## gaseous OiPr, name: isopropoxyl radical
PBE0-D3(BJ)//ωB97X-D3(BJ) results
remark: not checked against measurements
vertical IP: 9.88 eV
adiabatic ionization energy (rearranged cation): 5.65 eV
E(neutral) − E(anion) with both at the neutral equilibrium geometry: 1.38 eV
first VDE of the corresponding monoanion: 1.74 eV

## gaseous FeI(CO)2, name: dicarbonyliodoiron
r2SCAN-D4//ωB97X-D3(BJ) results
remark: not checked against measurements
vertical IP: 8.26 eV
adiabatic ionization potential: 8.10 eV
adiabatic electron affinity E_ea: 2.65 eV

## gaseous Fe(CO)3(CNMe), name: tricarbonyl(methyl isocyanide)iron
PBE0-D3(BJ)//ωB97X-D3(BJ) results
remark: not checked against measurements; a ground state's spin is unsure
vertical IP: 7.03 eV
adiabatic ionization potential: 6.40 eV
E(neutral) − E(anion) with both at the neutral equilibrium geometry: 0.84 eV
adiabatic electron affinity E_ea: 1.63 eV

## gaseous TaCl2Br3, name: tribromodichlorotantalum
r2SCAN-D4//ωB97X-D3(BJ) results
remark: not checked against measurements
vertical IP: 9.80 eV
adiabatic ionization energy (rearranged cation): 9.27 eV
E(neutral) − E(anion) with both at the neutral equilibrium geometry: 2.25 eV
adiabatic electron affinity E_ea: 2.47 eV
first VDE of the corresponding monoanion: 2.63 eV

## gaseous B(allyl)Cl2, name: (allyl)dichloroborane
ωB97M-V//ωB97X-D3(BJ) results
remark: not checked against measurements
vertical IP: 9.76 eV
adiabatic ionization potential: 9.28 eV
adiabatic electron affinity E_ea: 0.37 eV
first VDE of the corresponding monoanion: 2.61 eV

## gaseous MnMe, name: methylmanganese
B2GP-PLYP-D3(BJ)//ωB97X-D3(BJ) results
remark: a ground state's spin is unsure
vertical IP: 6.67 eV

## gaseous Mo(iPrCp)H, name: hydrido(isopropylcyclopentadienyl)molybdenum
B2GP-PLYP-D3(BJ)//ωB97X-D3(BJ) results
remark: not checked against measurements; a ground state's spin is unsure
vertical IP: 6.40 eV
adiabatic ionization potential: 6.11 eV
E(neutral) − E(anion) with both at the neutral equilibrium geometry: 0.59 eV
adiabatic electron affinity E_ea: 0.68 eV
first VDE of the corresponding monoanion: 1.04 eV

## gaseous InHMeCl, name: chlorohydrido(methyl)indium
B2GP-PLYP-D3(BJ)//ωB97X-D3(BJ) results
remark: not checked against measurements
vertical IP: 10.15 eV
adiabatic ionization potential: 9.26 eV
E(neutral) − E(anion) with both at the neutral equilibrium geometry: 0.12 eV
adiabatic electron affinity E_ea: 0.89 eV
first VDE of the corresponding monoanion: 1.81 eV

## gaseous CO, name: carbon monoxide
CCSD(T)//ωB97X-D3(BJ) results
vertical IP: 13.99 eV
adiabatic ionization potential: 14.00 eV

## gaseous GeMe2(OMe), name: methoxodimethylgermanium
ωB97M-V//ωB97X-D3(BJ) results
remark: not checked against measurements
vertical IP: 7.43 eV
adiabatic ionization potential: 6.29 eV
E(neutral) − E(anion) with both at the neutral equilibrium geometry: 0.78 eV
adiabatic electron affinity E_ea: 1.56 eV
first VDE of the corresponding monoanion: 2.07 eV

## gaseous Me-amd, name: the neutral radical of the N,N'-dimethylacetamidinato ligand
ωB97M-V//ωB97X-D3(BJ) results
remark: not checked against measurements
vertical IP: 8.99 eV
adiabatic ionization energy (rearranged cation): 8.18 eV
E(neutral) − E(anion) with both at the neutral equilibrium geometry: 1.47 eV
first VDE of the corresponding monoanion: 1.80 eV

## gaseous GeH2Et2, name: diethylgermane
B2GP-PLYP-D3(BJ)//ωB97X-D3(BJ) results
remark: not checked against measurements
vertical IP: 9.88 eV
adiabatic ionization potential: 8.95 eV

## gaseous ZrHF2, name: difluorohydridozirconium
CCSD(T)//ωB97X-D3(BJ) results
remark: not checked against measurements
vertical IP: 8.08 eV
adiabatic ionization potential: 7.72 eV
E(neutral) − E(anion) with both at the neutral equilibrium geometry: 0.89 eV
adiabatic electron affinity E_ea: 0.93 eV
first VDE of the corresponding monoanion: 0.98 eV

## gaseous TiEtCl, name: chloro(ethyl)titanium
PBE0-D3(BJ)//ωB97X-D3(BJ) results
remark: not checked against measurements; not a one-electron transition, so may not be a spectrum's first strong band
vertical IP: 7.08 eV

## gaseous BCl3, name: boron trichloride
B2GP-PLYP-D3(BJ)//ωB97X-D3(BJ) results
vertical IP: 11.54 eV
adiabatic ionization potential: 11.40 eV

## gaseous GeMe3(NHtBu), name: (tert-butylamino)trimethylgermane
PBE0-D3(BJ)//ωB97X-D3(BJ) results
remark: not checked against measurements
vertical IP: 7.84 eV
adiabatic ionization potential: 7.34 eV

## gaseous Cu(CO), name: carbonylcopper
PBE0-D3(BJ)//ωB97X-D3(BJ) results
remark: not checked against measurements
vertical IP: 7.01 eV
adiabatic ionization potential: 6.75 eV
E(neutral) − E(anion) with both at the neutral equilibrium geometry: 0.63 eV

## gaseous SrH2, name: strontium dihydride
r2SCAN-D4//ωB97X-D3(BJ) results
remark: not checked against measurements
vertical IP: 7.23 eV
adiabatic ionization energy (rearranged cation): 5.39 eV
E(neutral) − E(anion) with both at the neutral equilibrium geometry: 0.67 eV
adiabatic electron affinity E_ea: 0.77 eV
first VDE of the corresponding monoanion: 0.83 eV

## gaseous MoCl2(CO), name: carbonyldichloromolybdenum
ωB97M-V//ωB97X-D3(BJ) results
remark: not checked against measurements; a ground state's spin is unsure
vertical IP: 8.76 eV
adiabatic ionization potential: 8.17 eV
E(neutral) − E(anion) with both at the neutral equilibrium geometry: 2.11 eV
adiabatic electron affinity E_ea: 2.39 eV

## gaseous MoCl5(SH), name: pentachloro(sulfanyl)molybdenum
r2SCAN-D4//ωB97X-D3(BJ) results
remark: not checked against measurements
vertical IP: 9.86 eV
adiabatic ionization energy (rearranged cation): 8.09 eV
E(neutral) − E(anion) with both at the neutral equilibrium geometry: 3.77 eV
adiabatic electron affinity E_ea: 4.33 eV
first VDE of the corresponding monoanion: 4.32 eV

## gaseous FeCl(CO)3, name: tricarbonylchloroiron
PBE0-D3(BJ)//ωB97X-D3(BJ) results
remark: not checked against measurements; a ground state's spin is unsure
vertical IP: 8.51 eV
adiabatic ionization potential: 7.73 eV
E(neutral) − E(anion) with both at the neutral equilibrium geometry: 1.37 eV
adiabatic electron affinity E_ea: 2.75 eV

## gaseous GeBr2I, name: dibromoiodogermyl radical
CCSD(T)//ωB97X-D3(BJ) results
remark: not checked against measurements
vertical IP: 8.68 eV
adiabatic ionization potential: 7.87 eV
adiabatic electron affinity E_ea: 3.82 eV

## gaseous BMe2(OtBu), name: (tert-butoxy)dimethylborane
B2GP-PLYP-D3(BJ)//ωB97X-D3(BJ) results
remark: not checked against measurements
vertical IP: 9.89 eV
adiabatic ionization potential: 9.09 eV

## gaseous Hf(MeCp)2(OMe), name: methoxobis(methylcyclopentadienyl)hafnium
B2GP-PLYP-D3(BJ)//ωB97X-D3(BJ) results
remark: not checked against measurements
vertical IP: 5.28 eV
adiabatic ionization potential: 5.22 eV

## gaseous SnCp, name: (cyclopentadienyl)tin
B2GP-PLYP-D3(BJ)//ωB97X-D3(BJ) results
remark: not checked against measurements
vertical IP: 5.72 eV
adiabatic ionization potential: 5.09 eV
E(neutral) − E(anion) with both at the neutral equilibrium geometry: 0.32 eV
adiabatic electron affinity EA_ad (anion undergoes rearrangement): 0.78 eV
vertical detachment energy of the rearranged negative ion: 1.17 eV

## gaseous AsH(OMe), name: hydrido(methoxo)arsenic
CCSD(T)//ωB97X-D3(BJ) results
remark: not checked against measurements
vertical IP: 8.07 eV
adiabatic ionization potential: 7.89 eV
E(neutral) − E(anion) with both at the neutral equilibrium geometry: 0.77 eV
adiabatic electron affinity E_ea: 1.04 eV
first VDE of the corresponding monoanion: 1.22 eV

## gaseous CH2Br2, name: dibromomethane
PBE0-D3(BJ)//ωB97X-D3(BJ) results
vertical IP: 10.18 eV

## gaseous BMeF2, name: difluoro(methyl)borane
r2SCAN-D4//ωB97X-D3(BJ) results
remark: this method's mean absolute error is over its lab check's limit
vertical IP: 12.63 eV

## gaseous Ta(NtBu)Br2, name: dibromo(tert-butylimido)tantalum
B2GP-PLYP-D3(BJ)//ωB97X-D3(BJ) results
remark: not checked against measurements
vertical IP: 7.84 eV
adiabatic ionization potential: 7.38 eV
E(neutral) − E(anion) with both at the neutral equilibrium geometry: 1.41 eV

## gaseous SiF3I, name: trifluoroiodosilane
CCSD(T)//ωB97X-D3(BJ) results
vertical IP: 10.76 eV
adiabatic ionization potential: 10.31 eV

## gaseous SiCl3(SH), name: trichloro(sulfanyl)silane
B2GP-PLYP-D3(BJ)//ωB97X-D3(BJ) results
remark: not checked against measurements
vertical IP: 10.42 eV
adiabatic ionization potential: 9.95 eV
adiabatic electron affinity E_ea: 0.61 eV
first VDE of the corresponding monoanion: 2.78 eV

## gaseous ScH2, name: scandium dihydride
B2GP-PLYP-D3(BJ)//ωB97X-D3(BJ) results
remark: not checked against measurements
vertical IP: 6.88 eV
E(neutral) − E(anion) with both at the neutral equilibrium geometry: 0.58 eV
adiabatic electron affinity E_ea: 0.64 eV
first VDE of the corresponding monoanion: 0.72 eV